First-principles data

Calculations on an O atom (bonded to 2 H, and to Hf of the surface; donating an H bond to O) of intact adsorbed H2O on fluorinated monoclinic HfO2(001), with 7.6 bridging F per nm² (coverage 0.95 per nm²) with r2SCAN ΔSCF on r2SCAN+rVV10 geometries (remark: its lab check passed, but had no case like this; one of several forms of this termination; the surface is metastable, as it has a lower form) yield a core-level O 1s binding energy (from the vacuum level of the adsorbate-free surface, calibrated to one measured line) of 540.05 eV, a core-level O 1s binding-energy shift (relative to the substrate's own line) of 3.61 eV, an initial-state part of the O 1s shift (relative to the substrate's own line) of 1.47 eV and a final-state (screening) part of the O 1s shift (relative to the substrate's own line) of 2.14 eV.
With PBEsol ΔSCF on r2SCAN+rVV10 geometries, we obtain for a surface O atom (bonded to H and Si, and to Si of the adsorbate; 3.2 Å below the adsorbate-free surface's top heavy atom) beside intact adsorbed SiF2 on α-cristobalite SiO2(101) with 2.4 OSiMe3 and 2.4 OH per nm² (coverage 0.61 per nm²) (remark: its lab check passed, but had no case like this; one of several forms of this termination; at best metastable, as a reacted form is lower) a core-level O 1s binding energy (from the vacuum level of the adsorbate-free surface, calibrated to one measured line) of 538.83 eV and a core-level O 1s binding-energy shift (relative to the substrate's own line) of 1.61 eV.